Relaxed structures from a DFT study of Mo(CO)6 adsorbed on fluorinated bixbyite In2O3(111), with 3.4 bridging F per nm²

They can include metastable forms and reference structures, such as a clean host or a free molecule. Learned potentials proposed many of the starting structures, and made any amorphous part.

A slab (C6F12In48MoO72), relaxed in r2SCAN+rVV10 with the first 43 atoms held:
139
Lattice="14.3236 0 0 -7.1618 12.4046 0 0 0 30" pbc="T T F"
F 4.151 0.143 5.001
F 12.12 3.526 5
F 5.206 8.733 5
F -0.077 6.39 5.285
F 1.662 9.144 5.285
F -1.592 9.274 5.285
O 3.451 6.006 5.653
O -3.689 6.41 5.653
O 0.231 12.391 5.653
O 8.844 3.03 5.839
O 5.36 3.228 5.839
O 7.274 6.145 5.839
O 10.521 0.148 5.889
O 2.026 3.216 5.889
O 8.93 9.039 5.889
In -1.907 5.341 6.19
In 3.485 8.084 6.189
In -1.586 11.382 6.19
In 3.672 1.929 6.34
In 7.034 1.99 6.258
In 10.812 2.217 6.339
In 9.079 5.097 6.258
In 5.365 5.315 6.258
In 6.994 8.256 6.339
In -0.003 8.269 6.433
In 1.715 5.209 6.535
In -3.512 8.311 6.535
In 1.789 11.287 6.535
In 0.351 2.24 6.654
In -5.401 10.977 6.654
In 5.042 11.591 6.654
O 1.878 0.639 6.799
O 12.827 1.309 6.797
O 6.772 10.455 6.797
O -0.246 4.362 7.107
O 3.502 10.012 7.106
O -3.265 10.432 7.107
O 5.278 0.785 7.202
O 11.001 4.179 7.202
O 5.2 7.438 7.201
O -1.668 7.31 7.318
O 1.661 7.307 7.317
O -0.001 10.191 7.318
O 7.314 2.252 8.326
O 5.453 4.945 8.328
O 8.723 5.215 8.331
O 10.552 1.847 8.533
O 3.48 2.34 8.537
O 7.446 8.218 8.537
O 1.934 4.872 8.707
O -3.914 8.29 8.709
O 1.972 11.644 8.707
O 0.293 2.019 8.833
O -5.562 11.137 8.835
O 5.257 11.648 8.834
In 12.536 1.351 9.149
In 6.876 10.184 9.149
In 2.061 0.867 9.155
In 5.418 1.29 9.207
In 10.497 4.055 9.209
In 5.567 7.064 9.207
In 0 4.137 9.309
In -3.583 10.333 9.313
In 3.569 10.332 9.316
In 7.163 4.137 9.367
In 8.757 1.206 9.459
In 3.826 4.216 9.463
In 1.787 6.92 9.472
In 8.898 6.985 9.472
In -2.065 7.397 9.468
In 0.276 10.488 9.473
O -0.304 6.249 9.784
O 1.898 9.019 9.79
O -1.61 9.528 9.786
O -1.927 3.395 9.928
O 5.178 9.038 9.927
O -3.26 12.372 9.936
O 6.879 0.056 10.115
O 10.843 5.937 10.134
O 3.769 6.412 10.12
O 5.601 3.044 10.379
O 8.889 3.332 10.381
O 7 6.036 10.383
O 1.663 0.964 11.299
O 12.646 0.958 11.292
O 7.155 10.476 11.291
O 9.129 0.851 11.461
O 0.259 3.924 11.508
O 3.336 4.071 11.468
O 9.034 7.483 11.476
O -3.887 10.221 11.526
O 3.619 10.655 11.526
O 1.497 6.953 11.795
O 0.379 10.228 11.778
O -1.869 7.632 11.857
In -0.346 6.027 11.964
In 2.094 9.075 11.994
In -1.755 9.696 11.966
In -1.704 3.054 12.094
In 5.355 9.391 12.093
In -3.661 12.347 12.107
In 14.313 -0.001 12.155
In 7.335 0.016 12.304
In 3.506 6.044 12.314
In 10.649 6.344 12.331
In 10.838 0.179 12.443
In 1.897 2.919 12.439
In 8.732 9.307 12.442
In 8.965 2.958 12.46
In 5.242 3.162 12.458
In 7.281 6.283 12.463
O -2.014 5.049 12.736
O 3.793 8.116 12.74
O -1.763 11.63 12.75
O 7.058 2.117 12.876
O 8.966 5.055 12.882
O 5.468 5.232 12.878
O 3.669 1.837 13.014
O 10.894 2.254 13.012
O 6.917 8.305 13.009
F 0.049 1.888 13.322
F -5.598 11.412 13.32
F 5.492 11.52 13.328
F 2.166 4.749 13.639
F 1.938 11.915 13.643
F -4.162 8.168 13.667
O 0.947 8.707 14.313
C 0.076 8.787 15.066
O -3.443 10.777 15.108
O -2.849 6.27 15.409
C -2.661 10.082 15.559
C -2.302 7.195 15.789
Mo -1.318 8.85 16.528
C -0.375 10.527 17.262
C -0.071 7.63 17.614
O 0.146 11.459 17.658
O 0.615 6.954 18.224
C -2.596 8.854 18.157
O -3.278 8.847 19.068

A slab (C6F12In48MoO72), relaxed in r2SCAN+rVV10 with the first 43 atoms held:
139
Lattice="14.3236 0 0 -7.1618 12.4046 0 0 0 30" pbc="T T F"
F 4.151 0.143 5.001
F 12.12 3.526 5
F 5.206 8.733 5
F -0.077 6.39 5.285
F 1.662 9.144 5.285
F -1.592 9.274 5.285
O 3.451 6.006 5.653
O -3.689 6.41 5.653
O 0.231 12.391 5.653
O 8.844 3.03 5.839
O 5.36 3.228 5.839
O 7.274 6.145 5.839
O 10.521 0.148 5.889
O 2.026 3.216 5.889
O 8.93 9.039 5.889
In -1.907 5.341 6.19
In 3.485 8.084 6.189
In -1.586 11.382 6.19
In 3.672 1.929 6.34
In 7.034 1.99 6.258
In 10.812 2.217 6.339
In 9.079 5.097 6.258
In 5.365 5.315 6.258
In 6.994 8.256 6.339
In -0.003 8.269 6.433
In 1.715 5.209 6.535
In -3.512 8.311 6.535
In 1.789 11.287 6.535
In 0.351 2.24 6.654
In -5.401 10.977 6.654
In 5.042 11.591 6.654
O 1.878 0.639 6.799
O 12.827 1.309 6.797
O 6.772 10.455 6.797
O -0.246 4.362 7.107
O 3.502 10.012 7.106
O -3.265 10.432 7.107
O 5.278 0.785 7.202
O 11.001 4.179 7.202
O 5.2 7.438 7.201
O -1.668 7.31 7.318
O 1.661 7.307 7.317
O -0.001 10.191 7.318
O 7.313 2.241 8.33
O 5.451 4.942 8.326
O 8.716 5.207 8.327
O 10.553 1.844 8.534
O 3.48 2.337 8.534
O 7.445 8.219 8.536
O 1.933 4.87 8.707
O -3.913 8.291 8.708
O 1.972 11.645 8.708
O 0.293 2.023 8.835
O -5.562 11.137 8.834
O 5.261 11.649 8.835
In 2.059 0.868 9.152
In 5.421 1.283 9.209
In 12.538 1.353 9.154
In 10.493 4.05 9.207
In 5.568 7.065 9.205
In 6.879 10.183 9.156
In -0.003 4.143 9.318
In -3.581 10.332 9.312
In 3.575 10.338 9.312
In 7.159 4.131 9.367
In 8.76 1.204 9.467
In 3.824 4.213 9.459
In 1.778 6.917 9.47
In 8.898 6.981 9.463
In -2.065 7.395 9.474
In 0.273 10.489 9.469
O -0.304 6.247 9.791
O 1.897 9.028 9.781
O -1.604 9.539 9.787
O -1.929 3.396 9.93
O 5.178 9.039 9.938
O -3.261 12.373 9.932
O 6.879 0.043 10.131
O 10.828 5.933 10.122
O 3.768 6.416 10.111
O 5.596 3.039 10.378
O 8.885 3.324 10.381
O 6.998 6.032 10.375
O 1.664 0.967 11.295
O 12.649 0.963 11.297
O 7.162 10.478 11.3
O 9.128 0.84 11.467
O 0.25 3.936 11.526
O 3.326 4.07 11.463
O 9.017 7.481 11.467
O -3.89 10.217 11.516
O 3.625 10.655 11.531
O 1.508 6.957 11.771
O -1.888 7.627 11.803
O 0.38 10.199 11.835
In -0.352 6.047 11.998
In 2.111 9.069 11.959
In -1.766 9.687 11.972
In -1.714 3.064 12.096
In 5.359 9.399 12.106
In -3.662 12.349 12.099
In -0.002 0.004 12.158
In 7.332 0.008 12.323
In 3.509 6.042 12.293
In 10.641 6.345 12.317
In 1.891 2.922 12.441
In 8.739 9.3 12.444
In 10.839 0.18 12.454
In 8.959 2.954 12.461
In 5.239 3.16 12.458
In 7.28 6.283 12.455
O -2.034 5.055 12.741
O 3.789 8.112 12.759
O -1.776 11.621 12.751
O 7.053 2.113 12.875
O 8.958 5.051 12.877
O 5.466 5.233 12.854
O 3.663 1.842 13.012
O 10.889 2.253 13.017
O 6.914 8.306 13.018
F 0.065 1.883 13.332
F -5.56 11.412 13.326
F 5.512 11.531 13.323
F 2.163 4.77 13.643
F -4.143 8.144 13.642
F 1.928 11.939 13.657
O -0.009 7.12 14.336
C 0.787 7.373 15.133
O 3.715 10.071 15.109
C 3.098 9.259 15.619
O 4.208 5.642 15.717
C 3.426 6.407 16.029
Mo 2.046 7.815 16.649
C 0.708 9.246 17.269
O -0.036 10.042 17.603
C 1.08 6.372 17.749
C 3.217 8.219 18.308
O 0.549 5.569 18.359
O 3.843 8.434 19.234

A slab (C6F12In48MoO72), relaxed in r2SCAN+rVV10 with the first 43 atoms held:
139
Lattice="14.3236 0 0 -7.1618 12.4046 0 0 0 30" pbc="T T F"
F 4.151 0.143 5.001
F 12.12 3.526 5
F 5.206 8.733 5
F -0.077 6.39 5.285
F 1.662 9.144 5.285
F -1.592 9.274 5.285
O 3.451 6.006 5.653
O -3.689 6.41 5.653
O 0.231 12.391 5.653
O 8.844 3.03 5.839
O 5.36 3.228 5.839
O 7.274 6.145 5.839
O 10.521 0.148 5.889
O 2.026 3.216 5.889
O 8.93 9.039 5.889
In -1.907 5.341 6.19
In 3.485 8.084 6.189
In -1.586 11.382 6.19
In 3.672 1.929 6.34
In 7.034 1.99 6.258
In 10.812 2.217 6.339
In 9.079 5.097 6.258
In 5.365 5.315 6.258
In 6.994 8.256 6.339
In -0.003 8.269 6.433
In 1.715 5.209 6.535
In -3.512 8.311 6.535
In 1.789 11.287 6.535
In 0.351 2.24 6.654
In -5.401 10.977 6.654
In 5.042 11.591 6.654
O 1.878 0.639 6.799
O 12.827 1.309 6.797
O 6.772 10.455 6.797
O -0.246 4.362 7.107
O 3.502 10.012 7.106
O -3.265 10.432 7.107
O 5.278 0.785 7.202
O 11.001 4.179 7.202
O 5.2 7.438 7.201
O -1.668 7.31 7.318
O 1.661 7.307 7.317
O -0.001 10.191 7.318
O 7.316 2.26 8.336
O 5.477 4.957 8.339
O 8.74 5.222 8.357
O 10.534 1.854 8.539
O 3.487 2.362 8.529
O 7.465 8.208 8.565
O 1.953 4.875 8.699
O -3.912 8.271 8.721
O 1.956 11.629 8.701
O 0.286 2.016 8.821
O -5.569 11.145 8.812
O 5.252 11.651 8.828
In 2.061 0.875 9.135
In 12.528 1.353 9.142
In 6.88 10.188 9.143
In 5.42 1.311 9.212
In 10.491 4.059 9.221
In 5.58 7.072 9.203
In 0.009 4.13 9.291
In -3.571 10.348 9.274
In 3.564 10.331 9.303
In 8.745 1.179 9.447
In 7.172 4.142 9.39
In 3.839 4.225 9.479
In 1.796 6.925 9.46
In -2.034 7.395 9.47
In 0.242 10.463 9.485
In 8.924 6.989 9.552
O -0.276 6.233 9.775
O 1.886 9.027 9.79
O -1.633 9.52 9.814
O -1.933 3.394 9.915
O 5.182 9.043 9.924
O -3.26 12.402 9.897
O 6.863 0.032 10.105
O 3.778 6.426 10.113
O 10.845 5.947 10.182
O 5.609 3.061 10.409
O 8.888 3.35 10.439
O 7.035 6.065 10.4
O 12.633 0.949 11.285
O 1.639 0.965 11.267
O 7.154 10.487 11.28
O 9.11 0.771 11.438
O -3.974 10.267 11.379
O 0.279 3.883 11.455
O 3.337 4.086 11.483
O 3.619 10.662 11.494
O 9.053 7.389 11.666
O 1.521 6.981 11.791
O -1.759 7.592 11.802
O 0.317 10.164 11.831
In -0.253 5.963 11.97
In 2.09 9.108 11.983
In 14.313 0.005 12.143
In -1.705 3.031 12.078
In 5.346 9.434 12.093
In -1.917 9.64 12.051
In -3.689 12.359 12.056
In 3.481 6.068 12.306
In 0.118 12.314 12.298
In 10.837 0.153 12.448
In 8.896 2.736 12.448
In 1.891 2.914 12.426
In -3.477 6.442 12.364
In 8.76 9.349 12.426
In 5.216 3.156 12.515
In 7.161 6.379 12.466
O -1.927 5.01 12.729
O 3.788 8.151 12.74
O -1.848 11.586 12.739
O 6.993 1.984 12.834
O 5.43 5.281 12.828
O 3.629 1.827 12.983
O 10.867 2.235 12.987
O 8.701 4.856 13.05
O 6.927 8.383 13.025
F 0.02 1.884 13.302
F -5.571 11.423 13.309
F 5.489 11.502 13.312
F -3.686 8.725 13.434
F 2.042 4.792 13.576
F 1.948 11.822 13.587
C 9.123 5.186 14.338
O 10.069 6.005 14.334
O 5.438 3.323 14.991
C 6.456 3.743 15.37
O 9.417 1.514 15.767
C 8.979 2.564 15.909
Mo 8.151 4.416 16.17
C 7.292 6.273 16.358
O 6.799 7.302 16.433
C 9.872 5.066 17.146
O 10.801 5.407 17.71
C 7.409 3.844 17.969
O 6.995 3.528 18.989

A slab (C6F12In48MoO72), relaxed in r2SCAN+rVV10 with the first 43 atoms held:
139
Lattice="14.3236 0 0 -7.1618 12.4046 0 0 0 30" pbc="T T F"
F 4.151 0.143 5.001
F 12.12 3.526 5
F 5.206 8.733 5
F -0.077 6.39 5.285
F 1.662 9.144 5.285
F -1.592 9.274 5.285
O 3.451 6.006 5.653
O -3.689 6.41 5.653
O 0.231 12.391 5.653
O 8.844 3.03 5.839
O 5.36 3.228 5.839
O 7.274 6.145 5.839
O 10.521 0.148 5.889
O 2.026 3.216 5.889
O 8.93 9.039 5.889
In -1.907 5.341 6.19
In 3.485 8.084 6.189
In -1.586 11.382 6.19
In 3.672 1.929 6.34
In 7.034 1.99 6.258
In 10.812 2.217 6.339
In 9.079 5.097 6.258
In 5.365 5.315 6.258
In 6.994 8.256 6.339
In -0.003 8.269 6.433
In 1.715 5.209 6.535
In -3.512 8.311 6.535
In 1.789 11.287 6.535
In 0.351 2.24 6.654
In -5.401 10.977 6.654
In 5.042 11.591 6.654
O 1.878 0.639 6.799
O 12.827 1.309 6.797
O 6.772 10.455 6.797
O -0.246 4.362 7.107
O 3.502 10.012 7.106
O -3.265 10.432 7.107
O 5.278 0.785 7.202
O 11.001 4.179 7.202
O 5.2 7.438 7.201
O -1.668 7.31 7.318
O 1.661 7.307 7.317
O -0.001 10.191 7.318
O 7.314 2.251 8.327
O 5.45 4.946 8.328
O 8.721 5.21 8.33
O 10.553 1.845 8.537
O 3.48 2.341 8.536
O 7.444 8.217 8.535
O 1.934 4.872 8.709
O -3.915 8.288 8.706
O 1.971 11.646 8.708
O 0.292 2.019 8.835
O -5.56 11.137 8.832
O 5.258 11.649 8.835
In 6.879 10.184 9.148
In 2.061 0.867 9.152
In 5.418 1.292 9.206
In 12.537 1.35 9.156
In 10.497 4.051 9.209
In 5.565 7.064 9.207
In 0 4.137 9.313
In -3.582 10.332 9.31
In 3.569 10.335 9.316
In 7.161 4.136 9.367
In 8.757 1.206 9.465
In 3.825 4.217 9.465
In 1.784 6.92 9.472
In 8.897 6.982 9.465
In -2.063 7.397 9.47
In 0.273 10.49 9.472
O -0.3 6.246 9.787
O 1.899 9.019 9.788
O -1.61 9.532 9.78
O -1.926 3.392 9.936
O 5.179 9.04 9.928
O -3.26 12.373 9.931
O 6.877 0.059 10.117
O 10.843 5.933 10.128
O 3.766 6.419 10.124
O 5.598 3.045 10.38
O 8.887 3.327 10.381
O 6.995 6.033 10.382
O 1.666 0.966 11.296
O 12.65 0.953 11.304
O 7.171 10.476 11.285
O 9.126 0.846 11.471
O 0.255 3.927 11.521
O 3.331 4.076 11.467
O 9.028 7.477 11.465
O -3.885 10.217 11.516
O 3.617 10.658 11.527
O 1.495 6.96 11.809
O -1.869 7.63 11.828
O 0.372 10.231 11.768
In -0.35 6.033 11.973
In 2.091 9.079 11.988
In -1.758 9.694 11.966
In -1.706 3.057 12.103
In 5.361 9.395 12.089
In -3.66 12.35 12.097
In -7.159 12.398 12.155
In 7.325 0.012 12.306
In 3.507 6.049 12.316
In 10.647 6.346 12.322
In 10.84 0.18 12.449
In 1.898 2.922 12.444
In 8.744 9.297 12.436
In 8.96 2.957 12.46
In 5.24 3.165 12.46
In 7.28 6.283 12.463
O -2.02 5.055 12.752
O 3.795 8.125 12.757
O -1.776 11.624 12.756
O 7.054 2.114 12.877
O 8.963 5.052 12.879
O 5.466 5.234 12.88
O 3.668 1.84 13.011
O 10.892 2.254 13.012
O 6.923 8.309 13.001
F 0.059 1.876 13.327
F -5.563 11.408 13.327
F 5.518 11.468 13.311
F 2.183 4.754 13.647
F -4.143 8.138 13.644
F 1.936 11.893 13.644
O 1.214 8.937 14.384
C 1.883 9.181 15.296
O 5.364 7.74 15.636
O 4.064 12.308 15.61
C 3.715 11.31 16.038
C 4.551 8.415 16.056
Mo 3.042 9.559 16.893
C 1.515 10.635 17.746
C 2.324 7.86 17.799
O 0.657 11.224 18.212
O 1.913 6.922 18.301
C 4.258 9.927 18.534
O 4.927 10.126 19.433
